Simulation summary

Q: What does HSE give for MoW2Pt6Cu3 in Cmmm (remark: doubtful: it includes the strain energy of another functional's geometry)?
A: The energy of mixing from WPt2Cu and MoPt2Cu in the P4/mmm structure is -2.007 meV/atom.